Calculated properties

Compound  Symmetry  Method  Remark  Formation energy per atom [eV per atom]  experiment
NiC2N2S2  P-1, No. 2  MS1  doubtful: it includes the strain energy of another functional's geometry  0.1  NiC2N2S2 (C2/m): formation enthalpy = 22.8 kcal/mol (298 K)
GaIn2BAs4  P3m1, No. 156  DFT (PBEsol)  -  0.1  -